DFT results

| Formula | Method | Inverse range of the screening [Å⁻¹] |
|---|---|---|
| wurtz-stannite CdAg$_2$SiS$_4$ | a fit to the RPA's screening (on r²SCAN's bands) | 1.28 |